First-principles data

Y2SeS2 in C2/c
functional: PET-OMat-S (machine-learned potential)
G_Hill: 29.62 GPa
Young's modulus (Voigt–Reuss–Hill average): 74.12 GPa
highest Gamma-point phonon wavenumber of the calculated cell: 296.1 1/cm
enthalpy of mixing ΔH_mix from the C2/c end members Y₂Se₃ and Y₂S₃: -8.033 meV/atom
ν_VRH: 0.251
aggregate compressional wave velocity VP: 4.778 km/s

LaAu₂Zn₂ in Fmmm, no. 69
functional: OFR2
density of states within about 0.4 eV of the Fermi energy: 0.575 states/eV per atom

SrPdO₃ in Cmcm, no. 63
functional: TASK
remark: doubtful
average electron effective mass: 1.50 m_e

rocksalt TiC
functional: PET-OMAD-S (machine-learned potential)
K0: 277 GPa
measured: bulk modulus = 242.2 GPa (rock-salt)

Ca₄Ta₂O₉ in P6₃/m, no. 176
functional: r2SCAN+rVV10
enthalpy of formation: -3.35 eV atom⁻¹

Rb₂CuAuC₄ in Pmmm, no. 47, at 1 GPa
functional: LDA
remark: doubtful: it relaxed to a cell whose proportions differ from the given one's by over 8%
atomic volume: 22.1 Å³ per atom

CdHgS2 in P3m1
functional: vdW-DF2
atomic volume: 28.9 Å³ per atom

Ca₅AsP₇ in Cm, no. 8
functional: r2SCAN
directionally averaged hole effective mass (harmonic mean): 0.660 m_e
highest Gamma-point phonon wavenumber of the calculated cell: 464.0 1/cm
enthalpy of mixing ΔH_mix from the C2/m end members Ca₅P₈ and Ca₅As₈: -2.397 meV/atom